First-principles data

[GGA-PBE] Pd4S in P-421c, (100) surface, 7.7 Å film (remark: doubtful: it includes the strain energy of another functional's geometry): surface energy = 1.17 J/m²
[r2SCAN+SOC] TiMoRe2 in Fm-3m, (110) surface, 11.0 Å film (remark: doubtful: it includes the strain energy of another functional's geometry): surface energy = 3.27 J/m²
[GGA-PBEsol] (10-10) wurtzite cadmium(II) telluride surface in P63mc, slab thickness = 7.9 Å: surface energy = 0.23 J/m²
[GGA-PBEsol] (11-20) 211 MAX phase vanadium aluminium carbide surface, slab thickness = 5.8 Å: surface energy = 3.13 J/m²
[GGA-PBEsol] (010) ordered Ge0.5Si0.5O2 surface in Cc, slab thickness = 13.3 Å (remark: doubtful: it includes the strain energy of another functional's geometry): surface energy = 1.53 J/m²
[GGA-PBEsol] (11-20) hexagonal zinc(II) selenide surface, slab thickness = 11.9 Å: surface energy = 0.37 J/m² [measured: ZnSe (F-43m): surface energy = 0.6 J/m² ((110) face, fracture energy, fracture experiments)]
[GGA-PBE] In2Ga3P5 in Imm2, (100) surface, 8.0 Å film: surface energy = 0.63 J/m²
[r²SCAN] (111) vacancy-ordered double perovskite cesium hexachlorotellurate surface, slab thickness = 6.2 Å (remark: doubtful: it includes the strain energy of another functional's geometry): surface energy = 0.08 J/m²
[LAK] (11-20) ordered AlAs0.5Sb0.5 surface in R3m, slab thickness = 8.5 Å (remark: doubtful: it includes the strain energy of another functional's geometry): surface energy = 0.68 J/m²
[r²SCAN] (010) ordered W0.8Mo0.2 surface in Fmmm, slab thickness = 4.5 Å (remark: doubtful: it includes the strain energy of another functional's geometry): surface energy = 3.31 J/m²
[PET-OMat-S (machine-learned potential)] Pt2Ni3 in C2/m, (001) surface, 4.1 Å film: surface energy = 2.15 J/m²
[rigid-ion Morse (force field)] (11-20) ordered Sr0.5Ca0.5O surface in P-6m2, slab thickness = 6.8 Å: surface energy = 1.12 J/m²
[GGA-PBEsol] (110) ruthenium oxide surface in Pa-3, slab thickness = 3.4 Å: surface energy = 1.62 J/m²
[r2SCAN+D3(BJ)-ATM] (100) Li2VAlO4 surface in Pmmn, slab thickness = 8.1 Å (remark: doubtful: it includes the strain energy of another functional's geometry): surface energy = 0.90 J/m²
[GGA-PBE] (110) lead(II) telluride surface in Fm-3m, slab thickness = 9.0 Å (remark: doubtful: it includes the strain energy of another functional's geometry): surface energy = 0.22 J/m²
[GGA-PBEsol] VGeO4 in Cmmm, (010) surface, 6.4 Å film: surface energy = 0.53 J/m²
[PET-OMAD-S (machine-learned potential)] (110) CsCl-type HfRu surface, slab thickness = 6.8 Å: surface energy = 2.39 J/m²
[DFT-LDA] CoNiSi4 in P4/nmm, (100) surface, 5.6 Å film: surface energy = 1.95 J/m²
[r²SCAN] (001) thorium orthogermanate surface in I41/a, slab thickness = 5.7 Å: surface energy = 1.08 J/m²
[PBE+D3(BJ)] (11-20) Ge3C surface in P3m1, slab thickness = 7.1 Å (remark: doubtful: it includes the strain energy of another functional's geometry): surface energy = 0.52 J/m²
[GGA-PBE] (110) low-cristobalite gallium orthophosphate surface, slab thickness = 14.5 Å (remark: doubtful: it includes the strain energy of another functional's geometry): surface energy = 0.58 J/m²
[MACE-MPA-0 (machine-learned potential)] (11-20) WZ gallium(III) arsenide surface, slab thickness = 4.0 Å: surface energy = 0.51 J/m² [measured: GaAs (F-43m): surface energy = 0.76 J/m² ((110) face, fracture surface energy)]
[MACE-MPA-0 (machine-learned potential)] (110) InSn surface in P4/mmm, slab thickness = 7.0 Å: surface energy = 0.35 J/m²
[DFT-LDA] (010) In2GaAlP4 surface in Cm, slab thickness = 10.0 Å (remark: doubtful: it includes the strain energy of another functional's geometry): surface energy = 0.75 J/m²